[r2SCAN+rVV10] wurtzite-phase Al0.67Sc0.33N(0001) layer between two aluminum (111) contacts held at the same potential, 8 cation planes thick, ordered alloy with zigzag chains of the rarer cation, fcc Al strained to fit the film, abrupt single-domain model, with 1/3 F added for each outermost cation at its top interface, polarized toward the top interface, at the interface that the polarization points toward (remark: not checked against measurements; an electrode reconstructed): distance from the film's outermost cations to the electrode's first plane = 3.15 Å, buckling of the electrode's first plane = 0.24 Å, Bader charge of the nearer half of the electrode = 0.07 e/nm², mean Bader charge of the film's outermost F = -0.98 e, mean Bader charge of the film's outermost N = -2.24 e, greatest height of the film's F beyond its outermost cations = 1.49 Å
[r2SCAN+rVV10] w-AlN(0001) parallel-plate capacitor (VN(110) plates, shorted, V = 0), 8 cation planes thick, rock-salt VN strained to fit the film, abrupt single-domain model, at the interface that the polarization points away from (remark: not checked against measurements; the electrode is strained by up to 7.3%; an electrode reconstructed): distance from the film's outermost cations to the electrode's first plane = 2.76 Å, buckling of the electrode's first plane = 1.26 Å, Bader charge of the nearer half of the electrode = 3.88 e/nm², mean Bader charge of the film's outermost N = -2.20 e, greatest height of the film's N beyond its outermost cations = 0.79 Å
[r2SCAN+rVV10] polar tetragonal (P4mm) BaTiO3(001) slab between the (001) faces of two short-circuited platinum electrodes, 17 cation planes thick, ending in BaO, at -1% biaxial strain, fcc Pt strained to fit the film, abrupt single-domain model, at the interface that the polarization points away from (remark: not checked against measurements): distance from the film's outermost cations to the electrode's first plane = 2.70 Å, buckling of the electrode's first plane = 0.44 Å, Bader charge of the nearer half of the electrode = 0.05 e/nm², mean Bader charge of the film's outermost O = -1.17 e, greatest height of the film's O beyond its outermost cations = 0.40 Å
[r2SCAN+rVV10] MFM capacitor of tetragonal (P4mm) BaTiO3 (001) with its TiC(001) top and bottom electrodes shorted, 16 cation planes thick, ending in TiO2 below and BaO above, rock-salt TiC strained to fit the film, abrupt single-domain model, polarized toward the top interface, at the interface that the polarization points away from (remark: not checked against measurements; the electrode is strained by up to 8.2%): distance from the film's outermost cations to the electrode's first plane = 2.25 Å, buckling of the electrode's first plane = 0.20 Å, Bader charge of the nearer half of the electrode = 1.29 e/nm², mean Bader charge of the film's outermost O = -1.27 e, greatest height of the film's O beyond its outermost cations = 0.15 Å
[r2SCAN+rVV10] w-AlN(0001) parallel-plate capacitor (IrAl(110) plates, shorted, V = 0), 8 cation planes thick, CsCl-type IrAl strained to fit the film, abrupt single-domain model, at the interface that the polarization points toward (remark: not checked against measurements; the electrode is strained by up to 5.8%): distance from the film's outermost cations to the electrode's first plane = 2.49 Å, buckling of the electrode's first plane = 0.19 Å, Bader charge of the nearer half of the electrode = -5.19 e/nm², mean Bader charge of the film's outermost N = -2.39 e, greatest height of the film's N beyond its outermost cations = -0.52 Å
[r2SCAN+rVV10] a shorted capacitor of tetragonal (P4mm) PbTiO3 (001) between SrO-ended SrRuO3(001) electrodes, 9 cation planes thick, ending in TiO2, cubic perovskite SrRuO3 strained to fit the film, abrupt single-domain model, polarity named as it started, at the interface that the polarization points toward (remark: not checked against measurements; the film lost most of its polarization as it relaxed): distance from the film's outermost cations to the electrode's first plane = 1.93 Å, buckling of the electrode's first plane = 0.01 Å, Bader charge of the nearer half of the electrode = 1.18 e/nm², mean Bader charge of the film's outermost O = -1.29 e, greatest height of the film's O beyond its outermost cations = 0.02 Å
[r2SCAN+rVV10] wurtzite ZnO(0001) film sandwiched between O-terminated RuO2(101) electrodes under short-circuit conditions, 8 cation planes thick, rutile RuO2 strained to fit the film, abrupt single-domain model, at the interface that the polarization points away from (remark: not checked against measurements): distance from the film's outermost cations to the electrode's first plane = 2.11 Å, buckling of the electrode's first plane = 0.29 Å, Bader charge of the nearer half of the electrode = 1.18 e/nm², mean Bader charge of the film's outermost O = -1.13 e, greatest height of the film's O beyond its outermost cations = 1.08 Å
[r2SCAN+rVV10] shorted FeCAP made of (111)-oriented Pca21 Hf0.5Zr0.5O2 and (0001)-oriented, nitrogen-terminated MoN electrodes, 6 cation planes thick, ordered alloy, NiAs-type MoN strained to fit the film, abrupt single-domain model, polarization counted from cubic fluorite, at the interface that the polarization points toward (remark: not checked against measurements; the electrode is strained by up to 5.4%; an electrode reconstructed): distance from the film's outermost cations to the electrode's first plane = 2.17 Å, buckling of the electrode's first plane = 0.18 Å, Bader charge of the nearer half of the electrode = -3.40 e/nm², mean Bader charge of the film's outermost O = -1.07 e, greatest height of the film's O beyond its outermost cations = 0.92 Å
[r2SCAN+rVV10] w-GaN(0001) parallel-plate capacitor (WSi2(110) plates, shorted, V = 0), 8 cation planes thick, tetragonal WSi2 strained to fit the film, abrupt single-domain model, at the interface that the polarization points toward (remark: not checked against measurements; the electrode is strained by up to 6.1%; an electrode reconstructed): distance from the film's outermost cations to the electrode's first plane = 2.46 Å, buckling of the electrode's first plane = 0.39 Å, Bader charge of the nearer half of the electrode = -0.86 e/nm², mean Bader charge of the film's outermost N = -1.57 e, greatest height of the film's N beyond its outermost cations = -0.62 Å
[r2SCAN+rVV10] a shorted capacitor of wurtzite AlN (0001) between Rh(111) electrodes, 8 cation planes thick, fcc Rh strained to fit the film, abrupt single-domain model, at the interface that the polarization points toward (remark: not checked against measurements): distance from the film's outermost cations to the electrode's first plane = 2.37 Å, buckling of the electrode's first plane = 0.09 Å, Bader charge of the nearer half of the electrode = -6.13 e/nm², mean Bader charge of the film's outermost N = -2.36 e, greatest height of the film's N beyond its outermost cations = -0.61 Å
[r2SCAN+rVV10] wurtzite ZnO(0001) film sandwiched between Si-terminated NiSi2(111) electrodes under short-circuit conditions, 8 cation planes thick, fluorite-type NiSi2 strained to fit the film, abrupt single-domain model, at the interface that the polarization points away from (remark: not checked against measurements): distance from the film's outermost cations to the electrode's first plane = 2.44 Å, buckling of the electrode's first plane = 0.01 Å, Bader charge of the nearer half of the electrode = 4.74 e/nm², mean Bader charge of the film's outermost O = -1.40 e, greatest height of the film's O beyond its outermost cations = 0.77 Å
[r2SCAN+rVV10] ferroelectric orthorhombic (Pca2_1) Hf0.5Zr0.5O2(001) sandwiched between CoAl(110) electrodes under short-circuit conditions, 8 cation planes thick, ordered alloy, CsCl-type CoAl strained to fit the film, abrupt single-domain model, polarization counted from cubic fluorite, at the interface that the polarization points toward (remark: not checked against measurements; the electrode is strained by up to 6.9%; the film reconstructed here): distance from the film's outermost cations to the electrode's first plane = 2.44 Å, buckling of the electrode's first plane = 1.03 Å, Bader charge of the nearer half of the electrode = -1.09 e/nm², mean Bader charge of the film's outermost O = -1.33 e, greatest height of the film's O beyond its outermost cations = 0.47 Å
[r2SCAN+rVV10] polar tetragonal (P4mm) BaTiO3(001) slab between the (001) faces of two short-circuited aluminum electrodes, 16 cation planes thick, ending in TiO2 below and BaO above, fcc Al strained to fit the film, abrupt single-domain model, polarized toward the top interface, polarity named as it started, at the interface that the polarization points toward (remark: not checked against measurements; the film lost most of its polarization as it relaxed; an electrode reconstructed): distance from the film's outermost cations to the electrode's first plane = 2.81 Å, buckling of the electrode's first plane = 1.01 Å, Bader charge of the nearer half of the electrode = 3.24 e/nm², mean Bader charge of the film's outermost O = -1.58 e, greatest height of the film's O beyond its outermost cations = 0.53 Å
[r2SCAN+rVV10] polar orthorhombic Hf0.5Zr0.5O2(001) thin film (space group Pca2_1) with molybdenum (001) top and bottom electrodes shorted together, 8 cation planes thick, ordered alloy, bcc Mo strained to fit the film, abrupt single-domain model, polarization counted from cubic fluorite, at the interface that the polarization points away from (remark: not checked against measurements; the electrode is strained by up to 5.6%): distance from the film's outermost cations to the electrode's first plane = 2.83 Å, buckling of the electrode's first plane = 0.11 Å, Bader charge of the nearer half of the electrode = 3.04 e/nm², mean Bader charge of the film's outermost O = -1.25 e, greatest height of the film's O beyond its outermost cations = 1.31 Å
[r2SCAN+rVV10] a shorted capacitor of tetragonal (P4mm) BaTiO3 (001) between RuO2-ended SrRuO3(001) electrodes, 17 cation planes thick, ending in BaO, cubic perovskite SrRuO3 strained to fit the film, abrupt single-domain model, with Ca in place of all the outermost cations at its top interface, polarized toward the top interface, at the interface that the polarization points toward (remark: not checked against measurements): distance from the film's outermost cations to the electrode's first plane = 1.80 Å, buckling of the electrode's first plane = 0.10 Å, Bader charge of the nearer half of the electrode = -2.20 e/nm², mean Bader charge of the film's outermost O = -1.15 e, greatest height of the film's O beyond its outermost cations = -0.08 Å
[r2SCAN+rVV10] polar tetragonal (P4mm) PbTiO3(001) slab between the (001) faces of two short-circuited chromium electrodes, 17 cation planes thick, ending in PbO, bcc Cr strained to fit the film, abrupt single-domain model, at the interface that the polarization points toward (remark: not checked against measurements): distance from the film's outermost cations to the electrode's first plane = 2.27 Å, buckling of the electrode's first plane = 0.62 Å, Bader charge of the nearer half of the electrode = 1.93 e/nm², mean Bader charge of the film's outermost O = -1.25 e, greatest height of the film's O beyond its outermost cations = -0.03 Å
[r2SCAN+rVV10] wurtzite-phase GaN(0001) layer between two rhodium (111) contacts held at the same potential, 8 cation planes thick, fcc Rh strained to fit the film, abrupt single-domain model, at the interface that the polarization points away from (remark: not checked against measurements): distance from the film's outermost cations to the electrode's first plane = 2.64 Å, buckling of the electrode's first plane = 0.13 Å, Bader charge of the nearer half of the electrode = 2.45 e/nm², mean Bader charge of the film's outermost N = -1.42 e, greatest height of the film's N beyond its outermost cations = 0.63 Å
[r2SCAN+rVV10] wurtzite-phase AlN (0001) layer between two grounded Hf (0001) contacts, 8 cation planes thick, hcp Hf strained to fit the film, single domain, at the interface that the polarization points toward (remark: not checked against measurements; an interface reacted): distance from the film's outermost cations to the electrode's first plane = 2.44 Å, buckling of the electrode's first plane = 0.00 Å, Bader charge of the nearer half of the electrode = 2.70 e/nm², mean Bader charge of the film's outermost N = -2.42 e, greatest height of the film's N beyond its outermost cations = -0.62 Å
[r2SCAN+rVV10] slab of hexagonal wurtzite GaN(0001) in contact on both sides with the B-terminated surface of short-circuited TiB2(0001) electrodes, 8 cation planes thick, AlB2-type TiB2 strained to fit the film, abrupt single-domain model, at the interface that the polarization points toward (remark: not checked against measurements; the electrode is strained by up to 5.2%): distance from the film's outermost cations to the electrode's first plane = 2.22 Å, buckling of the electrode's first plane = 0.05 Å, Bader charge of the nearer half of the electrode = -2.96 e/nm², mean Bader charge of the film's outermost N = -1.59 e, greatest height of the film's N beyond its outermost cations = -0.68 Å
[r2SCAN+rVV10] slab of hexagonal wurtzite GaN(0001) in contact on both sides with the Zr-terminated surface of short-circuited ZrB2(0001) electrodes, 8 cation planes thick, AlB2-type ZrB2 strained to fit the film, abrupt single-domain model, at the interface that the polarization points away from (remark: not checked against measurements): distance from the film's outermost cations to the electrode's first plane = 2.50 Å, buckling of the electrode's first plane = 0.00 Å, Bader charge of the nearer half of the electrode = 7.05 e/nm², mean Bader charge of the film's outermost N = -1.74 e, greatest height of the film's N beyond its outermost cations = 0.76 Å
[r2SCAN+rVV10] W/o-Hf0.5Zr0.5O2/W stack in short circuit ((001)-oriented Pca2_1 film, (110)-oriented metal), 8 cation planes thick, ordered alloy, bcc W strained to fit the film, abrupt single-domain model, polarization counted from cubic fluorite, with Al in place of all the outermost cations and 1/2 O removed for each outermost cation at its top interface, polarized toward the top interface, at the interface that the polarization points toward (remark: not checked against measurements; the film reconstructed here): distance from the film's outermost cations to the electrode's first plane = 2.51 Å, buckling of the electrode's first plane = 0.32 Å, Bader charge of the nearer half of the electrode = -0.64 e/nm², mean Bader charge of the film's outermost O = -1.41 e, greatest height of the film's O beyond its outermost cations = 1.45 Å
[r2SCAN+rVV10] polar tetragonal (P4mm) KNbO3(001) slab between the (001) faces of two short-circuited aluminum electrodes, 17 cation planes thick, ending in NbO2, fcc Al strained to fit the film, abrupt single-domain model, at the interface that the polarization points away from (remark: not checked against measurements): distance from the film's outermost cations to the electrode's first plane = 2.25 Å, buckling of the electrode's first plane = 0.00 Å, Bader charge of the nearer half of the electrode = 5.34 e/nm², mean Bader charge of the film's outermost O = -1.42 e, greatest height of the film's O beyond its outermost cations = 0.28 Å
[r2SCAN+rVV10] a shorted capacitor of tetragonal (P4mm) KNbO3 (001) between Pd(001) electrodes, 16 cation planes thick, ending in NbO2 below and KO above, fcc Pd strained to fit the film, abrupt single-domain model, polarized toward the top interface, at the interface that the polarization points away from (remark: not checked against measurements): distance from the film's outermost cations to the electrode's first plane = 2.29 Å, buckling of the electrode's first plane = 0.00 Å, Bader charge of the nearer half of the electrode = 0.01 e/nm², mean Bader charge of the film's outermost O = -1.17 e, greatest height of the film's O beyond its outermost cations = 0.10 Å
[r2SCAN+rVV10] polar orthorhombic Hf0.5Zr0.5O2(111) thin film (space group Pca2_1) with iridium (111) top and bottom electrodes shorted together, 6 cation planes thick, ordered alloy, fcc Ir strained to fit the film, abrupt single-domain model, polarization counted from cubic fluorite, at the interface that the polarization points toward (remark: not checked against measurements): distance from the film's outermost cations to the electrode's first plane = 2.77 Å, buckling of the electrode's first plane = 0.18 Å, Bader charge of the nearer half of the electrode = -1.38 e/nm², mean Bader charge of the film's outermost O = -1.24 e, greatest height of the film's O beyond its outermost cations = 0.78 Å
[r2SCAN+rVV10] a shorted capacitor of wurtzite Al0.75Sc0.25N (0001) between Cu(111) electrodes, 8 cation planes thick, ordered alloy with zigzag chains of the rarer cation, fcc Cu strained to fit the film, abrupt single-domain model, at the interface that the polarization points away from (remark: not checked against measurements): distance from the film's outermost cations to the electrode's first plane = 2.49 Å, buckling of the electrode's first plane = 0.32 Å, Bader charge of the nearer half of the electrode = 2.80 e/nm², mean Bader charge of the film's outermost N = -2.00 e, greatest height of the film's N beyond its outermost cations = 0.67 Å
[r2SCAN+rVV10] polar tetragonal (P4mm) BaTiO3(001) slab between the (001) faces of two short-circuited rhodium electrodes, 17 cation planes thick, ending in BaO, fcc Rh strained to fit the film, abrupt single-domain model, at the interface that the polarization points toward (remark: not checked against measurements): distance from the film's outermost cations to the electrode's first plane = 3.11 Å, buckling of the electrode's first plane = 0.07 Å, Bader charge of the nearer half of the electrode = -1.49 e/nm², mean Bader charge of the film's outermost O = -1.23 e, greatest height of the film's O beyond its outermost cations = -0.16 Å
[r2SCAN+rVV10] a shorted capacitor of wurtzite Al0.67Sc0.33N (0001) between Ti-ended TiN(111) electrodes, 8 cation planes thick, ordered alloy with zigzag chains of the rarer cation, rock-salt TiN strained to fit the film, abrupt single-domain model, with 1/3 N removed for each outermost cation at its top interface, polarized away from the top interface, at the interface that the polarization points toward (remark: not checked against measurements; the electrode is strained by up to 5.6%): distance from the film's outermost cations to the electrode's first plane = 2.60 Å, buckling of the electrode's first plane = 0.20 Å, Bader charge of the nearer half of the electrode = -0.02 e/nm², mean Bader charge of the film's outermost N = -2.23 e, greatest height of the film's N beyond its outermost cations = -0.53 Å
[r2SCAN+rVV10] a shorted capacitor of tetragonal (P4mm) PbTiO3 (001) between Pd(001) electrodes, 17 cation planes thick, ending in PbO, fcc Pd strained to fit the film, abrupt single-domain model, at the interface that the polarization points away from (remark: not checked against measurements): distance from the film's outermost cations to the electrode's first plane = 2.56 Å, buckling of the electrode's first plane = 0.27 Å, Bader charge of the nearer half of the electrode = 1.04 e/nm², mean Bader charge of the film's outermost O = -1.09 e, greatest height of the film's O beyond its outermost cations = 0.43 Å
[r2SCAN+rVV10] a shorted capacitor of polar (Pca21) HfO2 (001) between W-ended WN(0001) electrodes, 8 cation planes thick, NiAs-type WN strained to fit the film, abrupt single-domain model, polarization counted from cubic fluorite, at the interface that the polarization points toward (remark: not checked against measurements; the electrode is strained by up to 6.7%): distance from the film's outermost cations to the electrode's first plane = 2.55 Å, buckling of the electrode's first plane = 0.28 Å, Bader charge of the nearer half of the electrode = -0.29 e/nm², mean Bader charge of the film's outermost O = -1.25 e, greatest height of the film's O beyond its outermost cations = 0.65 Å
[r2SCAN+rVV10] polar tetragonal (P4mm) KNbO3(001) slab between the (001) faces of two short-circuited platinum electrodes, 17 cation planes thick, ending in KO, fcc Pt strained to fit the film, abrupt single-domain model, at the interface that the polarization points away from (remark: not checked against measurements): distance from the film's outermost cations to the electrode's first plane = 2.56 Å, buckling of the electrode's first plane = 0.46 Å, Bader charge of the nearer half of the electrode = 1.20 e/nm², mean Bader charge of the film's outermost O = -1.05 e, greatest height of the film's O beyond its outermost cations = 0.34 Å
[r2SCAN+rVV10] short-circuited capacitor of tetragonal P4mm BaTiO3(001) with O-terminated RuO2(110) electrodes, 11 cation planes thick, ending in BaO, rutile RuO2 strained to fit the film, single domain, at the interface that the polarization points away from (remark: not checked against measurements; an interface reacted): distance from the film's outermost cations to the electrode's first plane = 1.97 Å, buckling of the electrode's first plane = 0.14 Å, Bader charge of the nearer half of the electrode = -0.94 e/nm², mean Bader charge of the film's outermost O = -1.10 e, greatest height of the film's O beyond its outermost cations = 1.15 Å
[r2SCAN+rVV10] polar tetragonal (P4mm) KNbO3(001) slab between the (001) faces of two short-circuited silver electrodes, 16 cation planes thick, ending in NbO2 below and KO above, fcc Ag strained to fit the film, abrupt single-domain model, polarized toward the top interface, at the interface that the polarization points away from (remark: not checked against measurements): distance from the film's outermost cations to the electrode's first plane = 2.71 Å, buckling of the electrode's first plane = 0.00 Å, Bader charge of the nearer half of the electrode = 0.73 e/nm², mean Bader charge of the film's outermost O = -1.21 e, greatest height of the film's O beyond its outermost cations = 0.25 Å